Simulation summary

Boltzmann equation in r2SCAN run on Mg4ZrN4 (P-1) finished: wave-like tunneling fraction of the lattice thermal conductivity at room temperature from the Boltzmann transport equation with r2SCAN = 8.07 %, max/min LTC anisotropy at room temperature (DFT-r2SCAN + BTE) = 1.34, smallest eigenvalue of the κL tensor at room temperature (r2SCAN-BTE) = 5.86 W/(m K), r2SCAN average phonon linewidth-to-frequency ratio at room temperature = 2.2 %, lattice thermal conductivity (κxx + κyy + κzz)/3 at room temperature (r2SCAN, BTE) = 6.69 W/(m K)
Boltzmann equation in r2SCAN run on Cu2AlBSe4 (I-4) finished: wave-like tunneling fraction of the lattice thermal conductivity at room temperature from the Boltzmann transport equation with r2SCAN = 2.58 %, max/min LTC anisotropy at room temperature (DFT-r2SCAN + BTE) = 1.10, smallest eigenvalue of the κL tensor at room temperature (r2SCAN-BTE) = 4.87 W/(m K), average frequency-normalised phonon linewidth at room temperature (Boltzmann transport, r2SCAN) = 1.96 %, Tr(κL)/3 (r2SCAN, T = 300 K) = 5 W/(m K)
Boltzmann equation in r2SCAN+rVV10 run on Si8BC8P (P3m1) finished: wave-like tunneling fraction of the lattice thermal conductivity at room temperature from the Boltzmann transport equation with r2SCAN = 0.14 %, max/min LTC anisotropy at room temperature (DFT-r2SCAN + BTE) = 1.55, smallest eigenvalue of the κL tensor at room temperature (r2SCAN-BTE) = 243.50 W/(m K), average frequency-normalised phonon linewidth at room temperature (Boltzmann transport, r2SCAN) = 0.14 %, lattice thermal conductivity (κxx + κyy + κzz)/3 at room temperature (r2SCAN, BTE) = 332.89 W/(m K), average lattice thermal conductivity at room temperature for a grain size of 20 nm (r2SCAN+rVV10) = 27.9 W/(m K)
Boltzmann equation in r2SCAN run on sapphire (aluminum(III) oxide) finished: wave-like tunneling fraction of the lattice thermal conductivity at room temperature from the Boltzmann transport equation with r2SCAN = 2.00 %, max/min LTC anisotropy at room temperature (DFT-r2SCAN + BTE) = 1.10, smallest eigenvalue of the κL tensor at room temperature (r2SCAN-BTE) = 34.67 W/(m K), average frequency-normalised phonon linewidth at room temperature (Boltzmann transport, r2SCAN) = 0.70 %, Tr(κL)/3 (r2SCAN, T = 300 K) = 35.8 W/(m K) [expt.: thermal conductivity = 36 W/(m K) (α, 298 K, dense)]
Boltzmann equation in r2SCAN+rVV10 run on SnGeTe2 (R3m) finished: wave-like tunneling fraction of the lattice thermal conductivity at room temperature from the Boltzmann transport equation with r2SCAN = 1.19 %, max/min LTC anisotropy at room temperature (DFT-r2SCAN + BTE) = 5.06, smallest eigenvalue of the κL tensor at room temperature (r2SCAN-BTE) = 0.99 W/(m K), average frequency-normalised phonon linewidth at room temperature (Boltzmann transport, r2SCAN) = 1.51 %, lattice thermal conductivity (κxx + κyy + κzz)/3 at room temperature (r2SCAN, BTE) = 3.66 W/(m K)
Boltzmann equation in r2SCAN run on CeCmO4 (P4/nmm) finished: wave-like tunneling fraction of the lattice thermal conductivity at room temperature from the Boltzmann transport equation with r2SCAN = 8.46 %, average frequency-normalised phonon linewidth at room temperature (Boltzmann transport, r2SCAN) = 2.36 %
Boltzmann equation in r2SCAN run on AgGa2Si2As5 (Cc) finished: wave-like tunneling fraction of the lattice thermal conductivity at room temperature from the Boltzmann transport equation with r2SCAN = 1.91 %, max/min LTC anisotropy at room temperature (DFT-r2SCAN + BTE) = 1.28, smallest eigenvalue of the κL tensor at room temperature (r2SCAN-BTE) = 7.29 W/(m K), average frequency-normalised phonon linewidth at room temperature (Boltzmann transport, r2SCAN) = 0.70 %, lattice thermal conductivity (κxx + κyy + κzz)/3 at room temperature (r2SCAN, BTE) = 8.07 W/(m K), r2SCAN orientationally averaged lattice thermal conductivity κ_lat for 50 nm grains at room temperature = 2.5 W/(m K)
Boltzmann equation in r2SCAN run on Mg4CdS5 (I-4m2) finished: wave-like tunneling fraction of the lattice thermal conductivity at room temperature from the Boltzmann transport equation with r2SCAN = 1.13 %, max/min LTC anisotropy at room temperature (DFT-r2SCAN + BTE) = 2.53, lattice thermal conductivity along the least conductive direction at room temperature (r2SCAN) = 6.00 W/(m K), average frequency-normalised phonon linewidth at room temperature (Boltzmann transport, r2SCAN) = 0.91 %, lattice thermal conductivity (κxx + κyy + κzz)/3 at room temperature (r2SCAN, BTE) = 12.03 W/(m K)
Boltzmann equation in r2SCAN run on kesterite-type copper magnesium tin selenide finished: wave-like tunneling fraction of the lattice thermal conductivity at room temperature from the Boltzmann transport equation with r2SCAN = 2.05 %, max/min LTC anisotropy at room temperature (DFT-r2SCAN + BTE) = 1.05, smallest eigenvalue of the κL tensor at room temperature (r2SCAN-BTE) = 4.47 W/(m K), r2SCAN average phonon linewidth-to-frequency ratio at room temperature = 2.3 %, lattice thermal conductivity (κxx + κyy + κzz)/3 at room temperature (r2SCAN, BTE) = 4.55 W/(m K)
Boltzmann equation in r2SCAN+rVV10 run on HgIn4P4S (R3m) finished: wave-like tunneling fraction of the lattice thermal conductivity at room temperature from the Boltzmann transport equation with r2SCAN = 1.34 %, max/min LTC anisotropy at room temperature (DFT-r2SCAN + BTE) = 4.38, smallest eigenvalue of the κL tensor at room temperature (r2SCAN-BTE) = 1.47 W/(m K), average frequency-normalised phonon linewidth at room temperature (Boltzmann transport, r2SCAN) = 2.07 %, average lattice thermal conductivity at room temperature (r2SCAN+rVV10) = 4.8 W/(m K)
Boltzmann equation in r2SCAN run on yttrium oxytungstate (P212121) finished: wave-like tunneling fraction of the lattice thermal conductivity at room temperature from the Boltzmann transport equation with r2SCAN = 13.32 %, max/min LTC anisotropy at room temperature (DFT-r2SCAN + BTE) = 1.02, smallest eigenvalue of the κL tensor at room temperature (r2SCAN-BTE) = 3.31 W/(m K), average frequency-normalised phonon linewidth at room temperature (Boltzmann transport, r2SCAN) = 2.42 %, lattice thermal conductivity (κxx + κyy + κzz)/3 at room temperature (r2SCAN, BTE) = 3.35 W/(m K)
Boltzmann equation in r2SCAN run on CuZn2Au3Si2Te8 (P2) (remark: relaxed again to an a axis 6% shorter than its try's) finished: wave-like tunneling fraction of the lattice thermal conductivity at room temperature from the Boltzmann transport equation with r2SCAN = 11.93 %, max/min LTC anisotropy at room temperature (DFT-r2SCAN + BTE) = 2.82, smallest eigenvalue of the κL tensor at room temperature (r2SCAN-BTE) = 0.34 W/(m K), average frequency-normalised phonon linewidth at room temperature (Boltzmann transport, r2SCAN) = 3.34 %, lattice thermal conductivity (κxx + κyy + κzz)/3 at room temperature (r2SCAN, BTE) = 0.61 W/(m K)
Boltzmann equation in r2SCAN run on copper aluminum dioxide (P63/mmc) finished: wave-like tunneling fraction of the lattice thermal conductivity at room temperature from the Boltzmann transport equation with r2SCAN = 5.14 %, max/min LTC anisotropy at room temperature (DFT-r2SCAN + BTE) = 1.62, lattice thermal conductivity along the least conductive direction at room temperature (r2SCAN) = 53.2 W/(m K), average frequency-normalised phonon linewidth at room temperature (Boltzmann transport, r2SCAN) = 1.99 %, lattice thermal conductivity (κxx + κyy + κzz)/3 at room temperature (r2SCAN, BTE) = 64.16 W/(m K) [expt.: CuAlO2 (delafossite, R-3m): thermal conductivity = 3.5 W/(m K) (298 K, bulk material)]
Boltzmann equation in r2SCAN run on BeGeP2 (I-42d) finished: wave-like tunneling fraction of the lattice thermal conductivity at room temperature from the Boltzmann transport equation with r2SCAN = 0.34 %, max/min LTC anisotropy at room temperature (DFT-r2SCAN + BTE) = 1.05, smallest eigenvalue of the κL tensor at room temperature (r2SCAN-BTE) = 66.40 W/(m K), average frequency-normalised phonon linewidth at room temperature (Boltzmann transport, r2SCAN) = 0.21 %, Tr(κL)/3 (r2SCAN, T = 300 K) = 68.0 W/(m K)
Boltzmann equation in r2SCAN+rVV10 run on BiSbTe3 (R3m) finished: wave-like tunneling fraction of the lattice thermal conductivity at room temperature from the Boltzmann transport equation with r2SCAN = 7.56 %, max/min LTC anisotropy at room temperature (DFT-r2SCAN + BTE) = 2.95, smallest eigenvalue of the κL tensor at room temperature (r2SCAN-BTE) = 0.63 W/(m K), average frequency-normalised phonon linewidth at room temperature (Boltzmann transport, r2SCAN) = 2.77 %, lattice thermal conductivity (κxx + κyy + κzz)/3 at room temperature (r2SCAN, BTE) = 1.44 W/(m K) [expt.: BiSbTe3 (R-3m): thermal conductivity = 1 W/(m K) (lattice part, p-type)]
Boltzmann equation in r2SCAN+rVV10 run on Cs3RbPb2Ge2 (I-42d) finished: wave-like tunneling fraction of the lattice thermal conductivity at room temperature from the Boltzmann transport equation with r2SCAN = 47.72 %, max/min LTC anisotropy at room temperature (DFT-r2SCAN + BTE) = 1.05, smallest eigenvalue of the κL tensor at room temperature (r2SCAN-BTE) = 0.22 W/(m K), average frequency-normalised phonon linewidth at room temperature (Boltzmann transport, r2SCAN) = 6.25 %, average lattice thermal conductivity at room temperature (r2SCAN+rVV10) = 0.22 W/(m K)
Boltzmann equation in r2SCAN run on hexagonal perovskite Ba5Nb4O15 finished: wave-like tunneling fraction of the lattice thermal conductivity at room temperature from the Boltzmann transport equation with r2SCAN = 19.65 %, lattice thermal conductivity anisotropy κ_max/κ_min at room temperature (r2SCAN) = 1.4, lattice thermal conductivity along the least conductive direction at room temperature (r2SCAN) = 2.04 W/(m K), r2SCAN average phonon linewidth-to-frequency ratio at room temperature = 2.8 %, lattice thermal conductivity (κxx + κyy + κzz)/3 at room temperature (r2SCAN, BTE) = 2.63 W/(m K)
Boltzmann equation in r2SCAN run on NbOF3 (P212121) finished: wave-like tunneling fraction of the lattice thermal conductivity at room temperature from the Boltzmann transport equation with r2SCAN = 17.09 %, lattice thermal conductivity anisotropy κ_max/κ_min at room temperature (r2SCAN) = 1.6, lattice thermal conductivity along the least conductive direction at room temperature (r2SCAN) = 1.74 W/(m K), r2SCAN average phonon linewidth-to-frequency ratio at room temperature = 3.3 %, lattice thermal conductivity (κxx + κyy + κzz)/3 at room temperature (r2SCAN, BTE) = 2.08 W/(m K)
Boltzmann equation in r2SCAN run on LaMg2NbN4 (Pmn21) finished: wave-like tunneling fraction of the lattice thermal conductivity at room temperature from the Boltzmann transport equation with r2SCAN = 2.35 %, max/min LTC anisotropy at room temperature (DFT-r2SCAN + BTE) = 2.14, smallest eigenvalue of the κL tensor at room temperature (r2SCAN-BTE) = 5.58 W/(m K), r2SCAN average phonon linewidth-to-frequency ratio at room temperature = 1.2 %, lattice thermal conductivity (κxx + κyy + κzz)/3 at room temperature (r2SCAN, BTE) = 8.65 W/(m K)
Boltzmann equation in r2SCAN+rVV10 run on digallium pentatelluride (Cmc21) finished: wave-like tunneling fraction of the lattice thermal conductivity at room temperature from the Boltzmann transport equation with r2SCAN = 2.65 %, max/min LTC anisotropy at room temperature (DFT-r2SCAN + BTE) = 7.93, smallest eigenvalue of the κL tensor at room temperature (r2SCAN-BTE) = 0.75 W/(m K), average frequency-normalised phonon linewidth at room temperature (Boltzmann transport, r2SCAN) = 1.43 %, lattice thermal conductivity (κxx + κyy + κzz)/3 at room temperature (r2SCAN, BTE) = 2.70 W/(m K)
Boltzmann equation in r2SCAN+rVV10 run on Sn3Ge4Si (C2) finished: wave-like tunneling fraction of the lattice thermal conductivity at room temperature from the Boltzmann transport equation with r2SCAN = 1.00 %, max/min LTC anisotropy at room temperature (DFT-r2SCAN + BTE) = 1.06, smallest eigenvalue of the κL tensor at room temperature (r2SCAN-BTE) = 17.97 W/(m K), average frequency-normalised phonon linewidth at room temperature (Boltzmann transport, r2SCAN) = 0.50 %, average lattice thermal conductivity at room temperature (r2SCAN+rVV10) = 18.4 W/(m K)
Boltzmann equation in r2SCAN+rVV10 run on CsRbInSb2 (Cmcm) finished: wave-like tunneling fraction of the lattice thermal conductivity at room temperature from the Boltzmann transport equation with r2SCAN = 26.00 %, max/min LTC anisotropy at room temperature (DFT-r2SCAN + BTE) = 3.01, smallest eigenvalue of the κL tensor at room temperature (r2SCAN-BTE) = 0.18 W/(m K), average frequency-normalised phonon linewidth at room temperature (Boltzmann transport, r2SCAN) = 4.10 %, average lattice thermal conductivity at room temperature (r2SCAN+rVV10) = 0.34 W/(m K)
Boltzmann equation in r2SCAN+rVV10 run on Ga2SbAs (I-42d) finished: wave-like tunneling fraction of the lattice thermal conductivity at room temperature from the Boltzmann transport equation with r2SCAN = 1.00 %, max/min LTC anisotropy at room temperature (DFT-r2SCAN + BTE) = 1.14, smallest eigenvalue of the κL tensor at room temperature (r2SCAN-BTE) = 19.90 W/(m K), average frequency-normalised phonon linewidth at room temperature (Boltzmann transport, r2SCAN) = 0.50 %, lattice thermal conductivity (κxx + κyy + κzz)/3 at room temperature (r2SCAN, BTE) = 21.75 W/(m K)
Boltzmann equation in r2SCAN run on BeGeN2 (Pmc21) finished: wave-like tunneling fraction of the lattice thermal conductivity at room temperature from the Boltzmann transport equation with r2SCAN = 0.00 %, max/min LTC anisotropy at room temperature (DFT-r2SCAN + BTE) = 2.07, smallest eigenvalue of the κL tensor at room temperature (r2SCAN-BTE) = 56.17 W/(m K), average frequency-normalised phonon linewidth at room temperature (Boltzmann transport, r2SCAN) = 0.20 %, Tr(κL)/3 (r2SCAN, T = 300 K) = 77.7 W/(m K)
Boltzmann equation in r2SCAN run on Li2LuYFe2H12 (P-4m2) finished: wave-like tunneling fraction of the lattice thermal conductivity at room temperature from the Boltzmann transport equation with r2SCAN = 5.00 %, max/min LTC anisotropy at room temperature (DFT-r2SCAN + BTE) = 1.22, smallest eigenvalue of the κL tensor at room temperature (r2SCAN-BTE) = 4.31 W/(m K), r2SCAN average phonon linewidth-to-frequency ratio at room temperature = 4.7 %, Tr(κL)/3 (r2SCAN, T = 300 K) = 4.95 W/(m K)
Boltzmann equation in r2SCAN+rVV10 run on GaPSe4 (P-42c) finished: wave-like tunneling fraction of the lattice thermal conductivity at room temperature from the Boltzmann transport equation with r2SCAN = 10.00 %, max/min LTC anisotropy at room temperature (DFT-r2SCAN + BTE) = 4.03, smallest eigenvalue of the κL tensor at room temperature (r2SCAN-BTE) = 0.59 W/(m K), average frequency-normalised phonon linewidth at room temperature (Boltzmann transport, r2SCAN) = 2.40 %, lattice thermal conductivity (κxx + κyy + κzz)/3 at room temperature (r2SCAN, BTE) = 1.79 W/(m K)
Boltzmann equation in r2SCAN run on K2TaSbO6 (R3) finished: wave-like tunneling fraction of the lattice thermal conductivity at room temperature from the Boltzmann transport equation with r2SCAN = 4.27 %, max/min LTC anisotropy at room temperature (DFT-r2SCAN + BTE) = 2.81, lattice thermal conductivity along the least conductive direction at room temperature (r2SCAN) = 2.10 W/(m K), average frequency-normalised phonon linewidth at room temperature (Boltzmann transport, r2SCAN) = 2.03 %, lattice thermal conductivity (κxx + κyy + κzz)/3 at room temperature (r2SCAN, BTE) = 4.70 W/(m K)
Boltzmann equation in r2SCAN run on Cu3Hg2Ga3Ge4Te16 (P2) finished: wave-like tunneling fraction of the lattice thermal conductivity at room temperature from the Boltzmann transport equation with r2SCAN = 7.84 %, max/min LTC anisotropy at room temperature (DFT-r2SCAN + BTE) = 2.22, smallest eigenvalue of the κL tensor at room temperature (r2SCAN-BTE) = 0.67 W/(m K), average frequency-normalised phonon linewidth at room temperature (Boltzmann transport, r2SCAN) = 2.04 %, lattice thermal conductivity (κxx + κyy + κzz)/3 at room temperature (r2SCAN, BTE) = 1.19 W/(m K)
Boltzmann equation in r2SCAN run on Dy2O2S (P-3m1) finished: wave-like tunneling fraction of the lattice thermal conductivity at room temperature from the Boltzmann transport equation with r2SCAN = 1.00 %, max/min LTC anisotropy at room temperature (DFT-r2SCAN + BTE) = 1.48, lattice thermal conductivity along the least conductive direction at room temperature (r2SCAN) = 12.1 W/(m K), average frequency-normalised phonon linewidth at room temperature (Boltzmann transport, r2SCAN) = 1.10 %, lattice thermal conductivity (κxx + κyy + κzz)/3 at room temperature (r2SCAN, BTE) = 15.88 W/(m K)
Boltzmann equation in r2SCAN run on La3AlO6 (Cmc21) finished: wave-like tunneling fraction of the lattice thermal conductivity at room temperature from the Boltzmann transport equation with r2SCAN = 12.50 %, max/min LTC anisotropy at room temperature (DFT-r2SCAN + BTE) = 1.79, smallest eigenvalue of the κL tensor at room temperature (r2SCAN-BTE) = 2.28 W/(m K), average frequency-normalised phonon linewidth at room temperature (Boltzmann transport, r2SCAN) = 2.52 %, lattice thermal conductivity (κxx + κyy + κzz)/3 at room temperature (r2SCAN, BTE) = 3.09 W/(m K)
Boltzmann equation in r2SCAN run on MgZnS2 (P-4m2) finished: wave-like tunneling fraction of the lattice thermal conductivity at room temperature from the Boltzmann transport equation with r2SCAN = 0.53 %, max/min LTC anisotropy at room temperature (DFT-r2SCAN + BTE) = 1.26, smallest eigenvalue of the κL tensor at room temperature (r2SCAN-BTE) = 15.03 W/(m K), average frequency-normalised phonon linewidth at room temperature (Boltzmann transport, r2SCAN) = 0.96 %, Tr(κL)/3 (r2SCAN, T = 300 K) = 17.61 W/(m K)
Boltzmann equation in r2SCAN run on Al2SeO6 (P321) finished: wave-like tunneling fraction of the lattice thermal conductivity at room temperature from the Boltzmann transport equation with r2SCAN = 4.11 %, max/min LTC anisotropy at room temperature (DFT-r2SCAN + BTE) = 1.09, smallest eigenvalue of the κL tensor at room temperature (r2SCAN-BTE) = 17.72 W/(m K), average frequency-normalised phonon linewidth at room temperature (Boltzmann transport, r2SCAN) = 0.72 %, lattice thermal conductivity (κxx + κyy + κzz)/3 at room temperature (r2SCAN, BTE) = 18.24 W/(m K), r2SCAN orientationally averaged lattice thermal conductivity κ_lat for 20 nm grains at room temperature = 5.5 W/(m K)